Calculated properties

Formula & Symmetry & Case & Method & Remark & Result \\
\hline
Si(001)-2×1 with adsorbed H on all spectator sites & - & band of the antisymmetric deformation of GeH3 bonded to Ge (2 modes per cell) at the reacting site after the step GeH4(g) → GeH3* + H* (at the two atoms of one dimer (bare Si and bare Ge)), 2.4 nm² supercell & rev-vdW-DF2 & the product may have lower forms & intensity-weighted ⟨ν̃_harm⟩ 847 cm⁻¹ \\
amorphous SiO2 surface carrying 4.1 × 10¹⁴ OH/cm² & - & band of the O-H stretch of hydrogen-bonded OH bonded to Si (the highest in wavenumber of 3 such; one mode per cell) at the reacting site after the step O-H* + Hf(NEtMe)4 → O-Hf(NEtMe)3* + HNEtMe, 1.5 nm² supercell & rev-vdW-DF2 & such values missed their lab check in r2SCAN+rVV10; one small patch, and a learned potential made the glass; the product may have lower forms & harmonic wavenumber 3273 cm⁻¹ \\
monoclinic HfO2 & P2_1/c, No. 14 & (Vac_O–C_O) defect complex, charge +4, at a 4-fold site of O and a 3-fold site of O, C1 symmetry, local vibrational mode: the only one & r²SCAN & its lab check passed, but had no case like this & harmonic wavenumber 929 cm⁻¹; harmonic frequency with ¹³C substituted for ¹²C at the defect C atom 902 cm⁻¹ \\
alpha-Al2O3 & R-3c, No. 167 & (H_i–C_O) defect complex, charge +3, C1 symmetry, local vibrational mode: the 3rd highest of 4, a bend or wag of H across its bond to C & r²SCAN & - & harmonic wavenumber 1268 cm⁻¹ \\
4H-SiC & - & (C_Si–As_Si) defect complex, 4H polytype, charge +1, C1 symmetry, local vibrational mode: the 3rd highest of 6 found about its light atoms, mostly of atoms other than the defect's C, in a phonon gap & RPBE at r2SCAN's lattice & its lab check passed, but had no case like this; the defect has a further local mode, which wasn't calculated & harmonic wavenumber 700 cm⁻¹ \\
β-Si3N4(0001) with surface densities of 6.0 nm⁻² for NH2 and 6.0 nm⁻² for NH & - & band of the C-H stretch of CH3 bonded to N (mixed with the symmetric C-H stretch of CH3 bonded to N; the 3rd highest in wavenumber of 3 such; 2 modes per cell) at the reacting site after the step N-H* + Hf(NMe2)4 → N-Hf(NMe2)3* + HNMe2, 1.5 nm² supercell & r2SCAN+rVV10 & such values missed their lab check in r2SCAN+rVV10; the product may have lower forms & intensity-weighted ⟨ν̃_harm⟩ 2892 cm⁻¹; anharmonic frequency (Morse estimate) 2762 cm⁻¹; ν̃_harm with H replaced by ²H 2085 cm⁻¹ \\